[r²SCAN] TaRh4Zn3 (P4/mmm, No. 123): average partial charge on tantalum by Bader partitioning = 1.57 e, average partial charge on rhodium by Bader partitioning = -0.70 e, average partial charge on zinc by Bader partitioning = 0.41 e
[r²SCAN] monoclinic potassium ytterbium double tungstate: ρ = 7.59 g/cm³
[r2SCAN+rVV10] Ba2GaSe4 (P2_1/m, No. 11): atomic volume = 29.7 Å³ per atom
[r2SCAN+rVV10] KNa2AcBr6 (R3): me* (∥ ab) = 0.38 m0, electron effective mass along c = 0.40 m0